Q: What does r²SCAN give for BeCdSeTe [No. 25] (+1.5% uniaxial strain along [001])?
A: The E(ε) − E(0) is 0.912 meV per atom and the σ_uniaxial (tensile > 0) is 0.818 GPa.

Task: estimate the non-SCC DFTB (tight binding) result for orthorhombic tridymite (SiO2) [No. 20] (-2% biaxial strain in the (100) plane).
Answer: E(ε) − E(0) 3.329 meV per atom and average in-plane stress (tensile positive) -1.983 GPa

Task: estimate the GGA-PBEsol result for ordered Mg0.75Hg0.25Se [No. 215] (+0.8% biaxial strain in the (111) plane).
Answer: E(ε) − E(0) 0.838 meV per atom and average in-plane stress (tensile positive) 0.641 GPa

Task: estimate the rVV10 result for Sn3MgO4 [No. 38] (+3% shear strain between [010] and [100]).
Answer: E(ε) − E(0) 4.056 meV per atom and shear stress τ 2.345 GPa

Q: What does vdW-DF3-opt1 give for HgMoO4 [No. 15] (-2.4% biaxial strain in the (100) plane)?
A: The E(ε) − E(0) is 4.978 meV per atom and the average in-plane stress (tensile positive) is -2.366 GPa.

Task: estimate the r²SCAN result for LaBrClI [Pm] (+2.25% shear strain between [100] and [010]).
Answer: E(ε) − E(0) 1.080 meV per atom and shear stress τ 0.475 GPa

Task: estimate the PET-MAD-S 1.6 (machine-learned potential) result for Pt3Ag2Cu [No. 164] (+1% uniaxial strain along [11-20]).
Answer: E(ε) − E(0) 0.978 meV per atom and σ_uniaxial (tensile > 0) 1.965 GPa

Q: What does vdW-DF3-opt2 give for BeHgS2 [No. 115] (-1.5% uniaxial strain along [001])?
A: The E(ε) − E(0) is 0.917 meV per atom and the σ_uniaxial (tensile > 0) is -0.960 GPa.

Task: estimate the DFT-LDA result for ordered BaSe0.25Te0.75 [No. 47] (-2.4% biaxial strain in the (001) plane).
Answer: E(ε) − E(0) 10.84 meV per atom and average in-plane stress (tensile positive) -1.814 GPa

Q: What does PET-OMat-S (machine-learned potential) give for ordered AlP0.75As0.25 [No. 115] (+1.6% uniaxial strain along [100], other dimensions held)?
A: The E(ε) − E(0) is 2.406 meV per atom and the σ_uniaxial (tensile > 0) is 2.236 GPa.

Q: What does r²SCAN give for Ba3B2Ti3O12 [No. 189] (-0.8% biaxial strain in the (0001) plane)?
A: The E(ε) − E(0) is 1.461 meV per atom and the average in-plane stress (tensile positive) is -2.332 GPa.

Task: estimate the SevenNet-0 (machine-learned potential) result for GaPOS3 [No. 1] (+2.4% uniaxial strain along [001], other dimensions held).
Answer: E(ε) − E(0) 1.516 meV per atom and σ_uniaxial (tensile > 0) 0.915 GPa